The (0001) surface of Li2AuP [P63/mmc] (7.8 Å film) was studied in DFT-PBE, where its WF equals 1.81 eV.